{"formula": "Ag2LaLiP2", "case": "film, in (10-10) orientation,, about 15 Å thick (on the ordered crystal's own axes), with In for the outermost Ag", "xc": "AM05", "work function φ [eV]": 4.4}